Q: What does LDA give for C2ZnN2Se2 (P2_1/c)?
A: The direction-averaged hole mass mh (harmonic mean) is 1.418 m0.

Q: What does GGA-PBEsol give for the Nb-W-Co-Pt compound Nb4W2CoPt (R-3m)?
A: The density of states N(E) averaged over approximately EF ± 0.2 eV is 0.943 states/eV per atom, the spin polarization near the Fermi level is -1.45 % and the largest local magnetic moment (spin contribution) is 1.152 μB.

Task: estimate the HSE06+D3(BJ) result for the tungsten molybdenum titanium selenide WMo2TiSe8 (P3m1) (uniaxial strain ∥ [11-20]: +1.2%).
Answer: density of states N(E) averaged over approximately EF ± 0.4 eV 0.084 states/eV per atom, energy relative to the unstrained structure 1.535 meV atom⁻¹ and uniaxial stress σ (positive in tension) 2.128 GPa

Task: estimate the r²SCAN result for W4AuGeC2 (P-6m2) (in the Cr4AuGeC2 lattice).
Answer: density of states N(E) averaged over approximately EF ± 0.2 eV 0.515 states/eV per atom

Task: estimate the GGA-PBEsol result for Zr2Ir (I4/mcm).
Answer: volume per atom 19.7 A^3/atom

Task: estimate the GGA-PBEsol result for Ni3In2Se2 (R-3m) (-1% uniaxial strain along [1-100]).
Answer: mean strain normal to the load axis 0.343 %

Task: estimate the r²SCAN result for CaYAg2Ga4 (Amm2) (-4.5% uniaxial strain along [100]).
Answer: volume per atom 19.2 A^3/atom

Q: What does GGA-PBEsol give for the Mn-Fe-Pt-Ni compound MnFe4Pt4Ni (P4mm)?
A: The power reflection coefficient at 589 nm is 63.98 %, the refractive index n (λ = 193 nm) is 1.258 and the absorption index k at 193 nm is 1.750.